{"compound": "cubic diamond (C)", "system": "substitutional Cd atom (Cd_{C}), charge -2, atom: C with 3 C at 1.48 Å and 1 Cd at 1.92 Å, 1.9 Å from the defect", "method": "r2SCAN ΔSCF", "remark": "such values missed their lab check; one k-point can split like atoms by about 0.3 eV", "binding-energy shift of the C 1s photoemission peak from its position in the defect-free material [eV]": -4.34, "initial-state C 1s binding-energy shift with respect to the pristine crystal [eV]": -4.23, "final-state term of the C 1s CLS (referenced to the defect-free bulk) [eV]": -0.11}
{"compound": "F-covered Si(100)-p(2×1) with all dimers doubly occupied (one F per dimer Si)", "system": "C atom (in CF2; bonded to 2 F, and to 2 Si of the surface) of reacted CF2 (inserted into a surface Si-Si bond), adsorbate coverage of 0.85 per nm²", "method": "PBEsol ΔSCF on r2SCAN+rVV10 geometries", "remark": "not checked against measurements; other products may be lower", "shift in C 1s core ionisation energy relative to carbon attached to 2 F in CF2 gas [eV]": -4.52}
{"compound": "hydroxylated monoclinic ZrO2(-111) surface (4.5 bridging OH/nm²)", "system": "C atom (bonded to 3 H and N; one of 3 alike) of intact adsorbed NMe3, adsorbate coverage of 0.75 per nm²", "method": "PBEsol ΔSCF on r2SCAN+rVV10 geometries", "remark": "not checked against measurements", "core-level C 1s binding-energy shift (relative to C bonded to 3 H and N in gaseous NMe3) [eV]": -1.06}
{"compound": "SiO2 on the polar faces of 4H-SiC", "system": "C atom (bonded to 4 Si at 1.83 to 2.18 Å; 3.1 Å from the defect's centre; 1.3 Å into the 4H-SiC from the interface at the Si face (0001) of 4H-SiC) at a C vacancy (charge -2; 3.8 Å into the 4H-SiC from the interface at the Si face (0001) of 4H-SiC) in a stack", "method": "r2SCAN ΔSCF on HSE06 geometries", "remark": "atoms' shifts narrowly missed their lab check; one small model of the interface", "C 1s core-level shift relative to the same atom in the defect-free structure [eV]": -1.48}
{"compound": "a-HfO2 with F coverage of 6.7 nm⁻²", "system": "C atom (bonded to 3 C and Ru; one of 2 alike) of intact adsorbed Ru(EtCp)2, adsorbate coverage of 0.84 per nm²", "method": "r2SCAN ΔSCF on r2SCAN+rVV10 geometries", "remark": "not checked against measurements; one small patch, and a learned potential made the glass; the surface is metastable, as it has a lower form", "core-level C 1s binding-energy shift (relative to C bonded to 3 C and Ru in gaseous Ru(EtCp)2) [eV]": 0.27, "initial-state part of the C 1s shift (relative to C bonded to 3 C and Ru in gaseous Ru(EtCp)2) [eV]": 1.10, "final-state (screening) part of the C 1s shift (relative to C bonded to 3 C and Ru in gaseous Ru(EtCp)2) [eV]": -0.83}
{"compound": "bare α-Al2O3(0001)", "system": "C atom (bonded to H and C, and to O of the surface) of intact adsorbed C2H2, coverage 0.73 per nm²", "method": "PBEsol ΔSCF on r2SCAN+rVV10 geometries", "remark": "not checked against measurements", "ΔEB(C 1s) relative to gas-phase C2H2 (C bonded to H and C) [eV]": -0.79}
{"compound": "β-Si3N4(0001) with 6.0 NH2 and 6.0 NH per nm²", "system": "C atom (in a molecule with no bond to the surface; bonded to 2 H, O and C; one of 4 alike) of intact adsorbed Si(OEt)4, coverage 0.67 per nm²", "method": "HSE06 ΔSCF on r2SCAN+rVV10 geometries", "remark": "not checked against measurements", "shift in C 1s binding energy relative to C bonded to 2 H, O and C in gas-phase Si(OEt)4 (TEOS) [eV]": -0.97}
{"compound": "hydroxylated (001) surface of anatase TiO2 with 4.7 terminal OH groups per nm²", "system": "C atom (in C11H24N3Zr; bonded to H, 2 C and Zr; one of 5 alike) of reacted ZrCp(NMe2)3 (turned into C11H24N3Zr (with H from the slab, on O)), adsorbate coverage of 0.78 per nm²", "method": "r2SCAN ΔSCF on r2SCAN+rVV10 geometries", "remark": "not checked against measurements; the real surface's full reconstruction is left out; other products may be lower", "C 1s XPS binding-energy shift vs. the C with H, 2 C and Zr neighbors in gas-phase CpZr(NMe2)3 [eV]": -0.12, "initial-state part of the C 1s shift (relative to C bonded to H, 2 C and Zr in gaseous ZrCp(NMe2)3) [eV]": 0.77, "final-state (screening) part of the C 1s shift (relative to C bonded to H, 2 C and Zr in gaseous ZrCp(NMe2)3) [eV]": -0.89}
{"compound": "bare Cu(111)", "system": "C atom (bonded to N and 3 C; one of 2 alike) of intact adsorbed SiH2(NHtBu)2, coverage 0.67 per nm²", "method": "PBEsol ΔSCF on r2SCAN+rVV10 geometries", "remark": "not checked against measurements; a charge-transfer final state, so the main line may lie higher", "core-level C 1s binding-energy shift (relative to C bonded to N and 3 C in gaseous SiH2(NHtBu)2, after adding the adsorbate-free surface's work function) [eV]": -0.22}
{"compound": "hydroxylated rutile SnO2(110) slab, 4.7 terminal OH and 4.7 μ-OH per nm²", "system": "C atom (in C2H6Al; bonded to 3 H and Al; one of 2 alike) of the adsorbed product of the step O-H* + AlMe3 → O-AlMe2* + CH4, adsorbate coverage of 0.78 per nm²", "method": "HSE06 ΔSCF on r2SCAN+rVV10 geometries", "remark": "not checked against measurements; the product may have lower forms", "C 1s CLS (reference: C bonded to 3 H and Al in TMAl gas) [eV]": -1.39}
{"compound": "bare β-Ga2O3(010)", "system": "C atom (in C2H6Al; bonded to 3 H and Al) of reacted AlMe3 (split into C2H6Al (on Ga and O) and CH3 (on Ga)), coverage 0.73 per nm²", "method": "PBEsol ΔSCF on r2SCAN+rVV10 geometries", "remark": "not checked against measurements; the surface is metastable, as it has a lower form; other products may be lower", "C 1s CLS (reference: C bonded to 3 H and Al in TMAl gas) [eV]": 0.02}
{"compound": "dehydrated a-SiO2 surface carrying free OH groups (1.4 per nm²) alongside strained, exposed Si atoms", "system": "C atom (in C8H11O2Si; bonded to H and 2 C; one of 5 alike) of reacted SiPh(OMe)3 (split into C8H11O2Si (on O) and CH3O (on Si)), adsorbate coverage of 0.69 per nm²", "method": "PBEsol ΔSCF on r2SCAN+rVV10 geometries", "remark": "not checked against measurements; one small patch, and a learned potential made the glass; the surface is metastable, as it has a lower form; other products may be lower", "core-level C 1s binding-energy shift (relative to C bonded to H and 2 C in gaseous SiPh(OMe)3, a mean over 5 such atoms) [eV]": -0.62}
{"compound": "fluorinated wurtzite-phase ZnO(10-10) carrying 11.9 F/nm²", "system": "C atom (in C5HF6O2; bonded to H and 2 C) of reacted hexafluoroacetylacetone (enol) (split into C5HF6O2 (on Zn) and H (on O)), adsorbate coverage of 0.75 per nm²", "method": "r2SCAN ΔSCF on r2SCAN+rVV10 geometries", "remark": "not checked against measurements; the surface is metastable, as it has a lower form; other products may be lower", "shift in carbon 1s binding energy from that of carbon bonded to hydrogen and 2 carbon atoms in hexafluoroacetylacetone vapour [eV]": -0.69, "initial-state part of the C 1s shift (relative to C bonded to H and 2 C in gaseous Hhfac) [eV]": 0.63, "final-state (screening) part of the C 1s shift (relative to C bonded to H and 2 C in gaseous Hhfac) [eV]": -1.32}
{"compound": "pristine (010) facet of Pnma NiSi (smallest lattice constant b)", "system": "C atom (bonded to 3 H and Al; one of 2 alike) of intact adsorbed AlHMe2, adsorbate coverage of 0.89 per nm²", "method": "PBEsol ΔSCF on r2SCAN+rVV10 geometries", "remark": "not checked against measurements; the thin slab distorts; the surface is metastable, as it has a lower form; partly dissociated, with a bond stretched by over 18%; at best metastable, as a reacted form is lower", "core-level C 1s binding-energy shift (relative to C bonded to 3 H and Al in gaseous AlHMe2, after adding the adsorbate-free surface's work function) [eV]": -1.74}
{"compound": "4H-SiC", "space_group": "P63mc, hexagonal", "system": "Be–Mg defect pair (Be_{Si}–Mg_{Si}), 4H polytype, charge -2, on the Si site with 4 C at 1.88 to 1.89 Å, atom: C with 1 Be at 1.77 Å, 2 Si at 1.84 to 1.85 Å and 1 Mg at 2.18 Å, 1.8 Å from the defect", "method": "HSE06 ΔSCF on r2SCAN geometries", "remark": "such values missed their lab check; the ground state's spin is unsure; less sure, as charge may have moved towards the hole", "C 1s binding energy shift with respect to the corresponding site in the pristine bulk [eV]": -1.40, "C 1s core-level binding energy shift relative to the average over C sites in the perfect crystal [eV]": -1.43}
{"compound": "gaseous tetrahydrofuran (THF)", "system": "C atom (bonded to 2 H, O and C; one of 2 alike), single molecule in vacuum", "method": "all-electron r2SCAN ΔSCF on r2SCAN+rVV10 geometries", "shift in C 1s core ionisation energy relative to carbon attached to 4 H in CH4 gas [eV]": 1.05}
{"compound": "bare AlN(10-10)", "system": "C atom (in C6H18HfN3; bonded to 3 H and N; C-N 1.46 Å) of the adsorbed product of the step Hf(NMe2)4 → Hf(NMe2)3* + NMe2*, coverage 1.08 per nm²", "method": "HSE06 ΔSCF on r2SCAN+rVV10 geometries", "remark": "not checked against measurements; the product may have lower forms", "C 1s CLS referenced to C bonded to 3 H and N in free Hf(NMe2)4, average of 8 like atoms [eV]": -0.62}
{"compound": "gaseous formaldehyde (HCHO)", "system": "C atom (bonded to 2 H and O), isolated molecule", "method": "CCSD(T) with a fixed core hole on r2SCAN+rVV10 geometries", "shift in C 1s core ionisation energy relative to carbon attached to 4 H in CH4 gas [eV]": 3.69}
{"compound": "bare a-InGaZnO4", "system": "C atom (bonded to 3 H and Si; C-Si 1.85 Å) of intact adsorbed SiMe3(NHSiMe3), adsorbate coverage of 0.86 per nm²", "method": "r2SCAN ΔSCF on r2SCAN+rVV10 geometries", "remark": "not checked against measurements; one small patch, and a learned potential made the glass; a bond of the surface opens", "core-level C 1s binding-energy shift (relative to C bonded to 3 H and Si in gaseous SiMe3(NHSiMe3)) [eV]": -0.29}
{"compound": "(0001) face of ruthenium with 25% of its hcp hollows filled by oxygen in a 2×2 superstructure", "system": "C atom (bonded to O and Cr; one of 3 alike) of intact adsorbed Cr(CO)6, adsorbate coverage of 0.99 per nm²", "method": "PBEsol ΔSCF on r2SCAN+rVV10 geometries", "remark": "not checked against measurements; at best metastable, as a reacted form is lower", "C 1s BE shift (adsorbate-free surface WF added, ref. C bound to O and Cr in Cr(CO)6 gas) [eV]": -1.99}
{"compound": "bare Pd(111)", "system": "C atom (bonded to O and Mo, and to Pd of the surface; one of 2 alike) of intact adsorbed Mo(CO)6, coverage 0.95 per nm²", "method": "r2SCAN ΔSCF on r2SCAN+rVV10 geometries", "remark": "not checked against measurements; at best metastable, as a reacted form is lower", "C 1s core-level shift (work function of the adsorbate-free surface added) with respect to C bound to O and Mo in gaseous molybdenum hexacarbonyl [eV]": -2.42, "initial-state part of the C 1s shift (relative to C bonded to O and Mo in gaseous hexacarbonylmolybdenum, after adding the adsorbate-free surface's work function) [eV]": 0.28, "final-state (screening) part of the C 1s shift (relative to C bonded to O and Mo in gaseous hexacarbonylmolybdenum, after adding the adsorbate-free surface's work function) [eV]": -2.70}
{"compound": "adsorbate-free Pt (111) facet", "system": "C atom (in CH3Ga; bonded to 3 H and Ga) of reacted GaMe3 (split into CH3Ga (on Pt) and 2 × CH3 (on Pt)), adsorbate coverage of 0.94 per nm²", "method": "RPBE ΔSCF on r2SCAN+rVV10 geometries", "remark": "not checked against measurements; other products may be lower", "EB(C 1s) + Φ(adsorbate-free surface) − EB(C 1s, C bonded to 3 H and Ga in gas-phase GaMe3) [eV]": -0.34}
{"compound": "zinc-blende InP", "system": "C–Se defect pair (C_{P}–Se_{P}), charge 0, atom: C with 4 In at 2.20 to 2.24 Å, part of the defect", "method": "PBEsol ΔSCF on r2SCAN geometries", "remark": "such values missed their lab check; one k-point can split like atoms by about 0.3 eV", "C 1s binding energy minus that of carbon substituting for phosphorus in charge state -1 [eV]": 0.28}
{"compound": "bare Mo(110)", "system": "C atom (in C2H6N; bonded to 3 H and N; one of 4 alike) of the adsorbed product of the step Ti(NMe2)3* → Ti(NMe2)2* + NMe2* (earlier: Ti(NMe2)4 dissociates at its bond to NMe2), coverage 0.89 per nm²", "method": "r2SCAN ΔSCF on r2SCAN+rVV10 geometries", "remark": "not checked against measurements; the product may have lower forms", "core-level C 1s binding-energy shift (relative to C bonded to 3 H and N in gaseous Ti(NMe2)4, a mean over 8 such atoms, after adding the adsorbate-free surface's work function) [eV]": -0.69, "initial-state part of the C 1s shift (relative to C bonded to 3 H and N in gaseous Ti(NMe2)4, a mean over 8 such atoms, after adding the adsorbate-free surface's work function) [eV]": 1.55, "final-state (screening) part of the C 1s shift (relative to C bonded to 3 H and N in gaseous Ti(NMe2)4, a mean over 8 such atoms, after adding the adsorbate-free surface's work function) [eV]": -2.24}